Calculated properties

triclinic C10H16N4O2 (P-1) | r²SCAN+rVV10 shifted to the HSE06 gap | onset of direct absorption at 1 per μm 5.35 eV | calculated onset above band gap 0.02 eV | onset of direct absorption at 10 per μm 5.39 eV | direct absorption at 589 nm 0.00 per μm | efficiency of an ideal solar cell 0.5 μm thick by direct absorption 0.0 %
hexagonal RbLiSeO4 (P63) | r²SCAN shifted to the HSE06 gap | onset of direct absorption at 1 per μm 6.98 eV | calculated onset above band gap 0.86 eV | onset of direct absorption at 10 per μm 7.29 eV | direct absorption at 589 nm 0.00 per μm | efficiency of an ideal solar cell 0.5 μm thick by direct absorption 0.0 %
MgSbAsO6 (P-31c) | r²SCAN shifted to the HSE06 gap | onset of direct absorption at 1 per μm 4.83 eV | calculated onset above band gap 0.18 eV | onset of direct absorption at 10 per μm 6.03 eV | direct absorption at 589 nm 0.00 per μm | efficiency of an ideal solar cell 0.5 μm thick by direct absorption 0.0 %
K2TlBr3 (Immm) | r²SCAN+rVV10 shifted to the HSE06 gap | onset of direct absorption at 1 per μm 4.47 eV | calculated onset above band gap 0.03 eV | onset of direct absorption at 10 per μm 4.49 eV | direct absorption at 589 nm 0.00 per μm | efficiency of an ideal solar cell 0.5 μm thick by direct absorption 0.0 %
triclinic C13H10BrF3N2O2 (P-1) | r²SCAN+rVV10 shifted to the HSE06 gap | onset of direct absorption at 1 per μm 3.58 eV | calculated onset above band gap 0.08 eV | onset of direct absorption at 10 per μm 3.79 eV | direct absorption at 589 nm 0.00 per μm | efficiency of an ideal solar cell 0.5 μm thick by direct absorption 1.0 %
Na3NpF7 (Cm) | r²SCAN shifted to the HSE06 gap | onset of direct absorption at 1 per μm 4.28 eV | calculated onset above band gap 0.08 eV | onset of direct absorption at 10 per μm 7.46 eV | direct absorption at 589 nm 0.00 per μm | efficiency of an ideal solar cell 0.5 μm thick by direct absorption 0.0 %
monoclinic K3SmTm2S6 (C2/m) | r²SCAN+rVV10 shifted to the HSE06 gap (remark: 4f levels left out) | onset of direct absorption at 1 per μm 3.91 eV | calculated onset above band gap 0.69 eV | onset of direct absorption at 10 per μm 4.02 eV | direct absorption at 589 nm 0.00 per μm | efficiency of an ideal solar cell 0.5 μm thick by direct absorption 0.1 %
monoclinic BaMgB2O5 (C2) | r²SCAN shifted to the HSE06 gap | onset of direct absorption at 1 per μm 6.66 eV | calculated onset above band gap 0.49 eV | onset of direct absorption at 10 per μm 8.03 eV | direct absorption at 589 nm 0.00 per μm | efficiency of an ideal solar cell 0.5 μm thick by direct absorption 0.0 %